Simulation summary

According to r²SCAN+rVV10, a Zr(0001)/SiS₂(100) junction has a shortest film–substrate distance of 2.44 Å and a dipole-induced potential shift at the interface of -0.774 eV.
At the r²SCAN+rVV10 level, an Ag(111)/Mg₂GeO₄(111) junction shows a shortest film–substrate distance of 2.12 Å and a dipole-induced potential shift at the interface of -0.774 eV.
According to r²SCAN+rVV10, a Si₂CN₄(100)/cubic C(110) junction has a shortest film–substrate distance of 1.38 Å.
At the r²SCAN+rVV10 level, a HfMo₂(110)/YScO₃(100) junction shows a shortest film–substrate distance of 2.01 Å and a dipole-induced potential shift at the interface of 1.23 eV.
According to r²SCAN+rVV10, a Ti₅Si₃(10-10)/BaO₂(001) junction has a shortest film–substrate distance of 1.86 Å and a dipole-induced potential shift at the interface of 0.564 eV.
At the r²SCAN+rVV10 level, a V(111)/Rb₂PtCl₆(111) junction shows a shortest film–substrate distance of 2.36 Å and a dipole-induced potential shift at the interface of -1.83 eV.
At the r²SCAN+rVV10 level, a ThO₂(111)/Si(111) junction shows a shortest film–substrate distance of 1.75 Å.
According to r²SCAN+rVV10, a NiS(10-11)/WSe₂(0001) junction has a shortest film–substrate distance of 3.16 Å.
According to r²SCAN+rVV10, a RuO₂(101)/Pr₂O₂Se(0001) junction, fit 2 has a shortest film–substrate distance of 1.96 Å and a dipole-induced potential shift at the interface of 1.52 eV.
At the r²SCAN+rVV10 level, P63/mmc PtSn(10-10) on Fm-3m CaF2(111) shows a shortest film–substrate distance of 2.46 Å and a dipole-induced potential shift at the interface of 0.779 eV.
According to r²SCAN+rVV10, a LaSe(100)/InP(110) junction has a shortest film–substrate distance of 2.93 Å and a dipole-induced potential shift at the interface of -2.08 eV.
At the r²SCAN+rVV10 level, a TiSi(001)/LaOS(111) junction shows a shortest film–substrate distance of 1.78 Å and a dipole-induced potential shift at the interface of 1.00 eV.
According to r²SCAN+rVV10, a 1T'-MoTe₂(001)/CaGa₂As₂(11-20) junction has a shortest film–substrate distance of 3.12 Å and a dipole-induced potential shift at the interface of 0.824 eV.
At the r²SCAN+rVV10 level, an Au(100)/BiSe₂(100) junction shows a shortest film–substrate distance of 2.57 Å.
According to r²SCAN+rVV10, Fd-3m LaMg2(100) on I-42m Cu2WS4(001) has a shortest film–substrate distance of 2.48 Å.
According to r²SCAN+rVV10, a Ni₃Sn₄(20-1)/HfSiO₄(100) junction has a shortest film–substrate distance of 1.99 Å and a dipole-induced potential shift at the interface of -0.0503 eV.
At the r²SCAN+rVV10 level, a CuInTe₂(103)/Si(100) junction, fit 2 shows a shortest film–substrate distance of 2.51 Å and a dipole-induced potential shift at the interface of 0.160 eV.
At the r²SCAN+rVV10 level, P21/c Sr2B2O5(101) on P3221 SiO2(10-10) shows a shortest film–substrate distance of 1.62 Å.
At the r²SCAN+rVV10 level, a Mg(10-11)/BaSnF₆(01-12) junction shows a shortest film–substrate distance of 1.98 Å and a dipole-induced potential shift at the interface of 0.304 eV.
At the r²SCAN+rVV10 level, a hexagonal C(0001)/K₃Sb(0001) junction shows a shortest film–substrate distance of 2.95 Å and a dipole-induced potential shift at the interface of 1.69 eV.
According to r²SCAN+rVV10, a TiSi₂(001) [Cmcm]/ThCl₄(101) junction has a shortest film–substrate distance of 2.49 Å and a dipole-induced potential shift at the interface of 0.0395 eV.
At the r²SCAN+rVV10 level, a LaSe(100)/Y₂Ti₂O₇(100) junction shows a shortest film–substrate distance of 2.16 Å and a dipole-induced potential shift at the interface of -2.58 eV.
According to r²SCAN+rVV10, a LaSe(100)/ZnIn₂Te₄(100) junction has a shortest film–substrate distance of 3.22 Å and a dipole-induced potential shift at the interface of -2.58 eV.
According to r²SCAN+rVV10, a RuO₂(100)/KBiS₂(10-14) junction has a shortest film–substrate distance of 2.20 Å and a dipole-induced potential shift at the interface of 1.55 eV.
At the r²SCAN+rVV10 level, a trigonal SiO₂(10-11)/cubic C(110) junction, fit 2 shows a shortest film–substrate distance of 1.40 Å.
At the r²SCAN+rVV10 level, a LaTe(100)/CeO₂(111) junction shows a shortest film–substrate distance of 2.19 Å and a dipole-induced potential shift at the interface of -1.67 eV.
According to r²SCAN+rVV10, a PdAs₂(100)/tetragonal BaTiO₃(210) junction has a shortest film–substrate distance of 1.83 Å and a dipole-induced potential shift at the interface of 1.74 eV.
At the r²SCAN+rVV10 level, a TmMg(111)/CdAs₂(100) junction shows a shortest film–substrate distance of 2.72 Å and a dipole-induced potential shift at the interface of -0.818 eV.
According to r²SCAN+rVV10, a 4H SiC(0001)A/MgO₂H₂(0001) junction has a shortest film–substrate distance of 2.45 Å.
At the r²SCAN+rVV10 level, a Ti₃Al(10-10)/cubic CdSe(110) junction shows a shortest film–substrate distance of 2.43 Å and a dipole-induced potential shift at the interface of -0.364 eV.
At the r²SCAN+rVV10 level, Fm-3m Au(110) on R-3m NaInSe2(01-12), fit 3 shows a shortest film–substrate distance of 2.61 Å and a dipole-induced potential shift at the interface of -0.0338 eV.
According to r²SCAN+rVV10, P63/mmc NbSe2(0001) on Pbcn CaNb2O6(100) has a shortest film–substrate distance of 3.00 Å and a dipole-induced potential shift at the interface of 1.90 eV.